First-principles data

ErMg (110) (Pm-3m)/Pd2B (101) (Pnnm) by r2SCAN+rVV10 -> separation work 3.52 J/m^2, shortest interatomic distance across the interface 2.52 Å, work function of ErMg minus that of Pd2B -1.32 eV